Computed values

RbMg4P2As (P4/mmm) by LDA → softest optical mode frequency at q = 0 (negative if unstable) 38.75 1/cm
TlCl₂Br (Cm, monoclinic), P = 4.5 GPa by rVV10 → softest optical mode frequency at q = 0 (negative if unstable) 30.27 1/cm
AgCuMgSnTe₄ (I4̄, tetragonal) by MACE-MPA-0 (machine-learned potential) → softest optical mode frequency at q = 0 (negative if unstable) 38.61 1/cm
PbSi₄C₂Ge₃ (Imm2, orthorhombic) by MACE-MPA-0 (machine-learned potential) → softest optical mode frequency at q = 0 (negative if unstable) 47.83 1/cm
TaAlCo₄ (F4̄3m, cubic), at the lattice parameters of TaNiCo₄ by GGA-PBEsol → softest optical mode frequency at q = 0 (negative if unstable) 27.91 1/cm
LiScNiSi (F4̄3m, cubic) by rev-vdW-DF2 → softest optical mode frequency at q = 0 (negative if unstable) 210.3 1/cm
La₂NiZn (Amm2, orthorhombic), P = 1.5 GPa by r²SCAN → softest optical mode frequency at q = 0 (negative if unstable) 54.14 1/cm
In₂Ga (C2/m, monoclinic), at the lattice parameters of In₂Sn by PET-MAD-S 1.6 (machine-learned potential) → softest optical mode frequency at q = 0 (negative if unstable) 16.21 1/cm
K₂CdBr₂Cl₂ (C2/m, monoclinic), (001) biaxial strain, ε = -1.5% by r²SCAN → softest optical mode frequency at q = 0 (negative if unstable) 54.62 1/cm
TaWTi₂S₈ (P3m1, trigonal) by rVV10 → softest optical mode frequency at q = 0 (negative if unstable) 14.65 1/cm
MgPd₃Au₂ (P3̄m1, trigonal) by HSE → softest optical mode frequency at q = 0 (negative if unstable) 74.70 1/cm
SnGeSi (C2/m), -0.8% biaxial strain in the (100) plane by HSE → softest optical mode frequency at q = 0 (negative if unstable) 60.81 1/cm
magnesium acetylide (P4₂/mnm, tetragonal), (110) biaxial strain, ε = +1.6% by GGA-PBEsol → softest optical mode frequency at q = 0 (negative if unstable) -123.7 1/cm, mean high-frequency relative permittivity 4.240, directionally averaged long-wavelength refractive index 2.059
Pb2Zn3CdO6 (C2) by GGA-PBEsol → softest optical mode frequency at q = 0 (negative if unstable) -169.9 1/cm, mean high-frequency relative permittivity 7.247, directionally averaged long-wavelength refractive index 2.692
Si₇C (I4̄2m, tetragonal) by GGA-PBEsol → softest optical mode frequency at q = 0 (negative if unstable) 156.7 1/cm, mean κ_lat (T = 300 K) 73.66 W m⁻¹ K⁻¹, κL (⊥ c, 300 K) 77.38 W m⁻¹ K⁻¹, κL,c(300 K) 66.23 W m⁻¹ K⁻¹, Tr(κL)/3 at 300 K with zero isotopic mass variance 77.04 W m⁻¹ K⁻¹
PbCdBr₂I₂ (C2/m, monoclinic), sheared by +3.38% between the [010] and [001] axes by rVV10 → softest optical mode frequency at q = 0 (negative if unstable) 29.26 1/cm
Co2RuSi2 (I4/mmm) by r²SCAN → softest optical mode frequency at q = 0 (negative if unstable) -52.50 1/cm
SrMgAu₂Ge₂ (P3̄m1, trigonal) by GGA-PBEsol → softest optical mode frequency at q = 0 (negative if unstable) 53.18 1/cm, phonon contribution to the basal-plane electrical resistivity at 300 K 27.07 micro-ohm cm, c-axis electron-phonon resistivity at 300 K 49.15 micro-ohm cm, electron-phonon coupling constant λ 0.606, electron mean free path λ (300 K) 6.019 nm
InGaP2 (R3m), on the lattice of InGaAs2 by PET-OMat-S (machine-learned potential) → softest optical mode frequency at q = 0 (negative if unstable) 50.99 1/cm
La2Co3Ge (R-3m) by PET-OMat-S (machine-learned potential) → softest optical mode frequency at q = 0 (negative if unstable) 36.37 1/cm
NiZnGa (P42/mmc) by SevenNet-0 (machine-learned potential) → softest optical mode frequency at q = 0 (negative if unstable) 30.41 1/cm
SrMn₂C₂ (I4/mmm, tetragonal) by HISS → softest optical mode frequency at q = 0 (negative if unstable) 76.28 1/cm
Mn₅Cu (Cmmm, orthorhombic) by SevenNet-0 (machine-learned potential) (remark: doubtful: it relaxed to a cell whose proportions differ from the given one's by over 8%) → softest optical mode frequency at q = 0 (negative if unstable) -82.15 1/cm
stannous bromide (C2/m, monoclinic), at the lattice parameters of SnCl₂ by r2SCAN+rVV10 → softest optical mode frequency at q = 0 (negative if unstable) 36.58 1/cm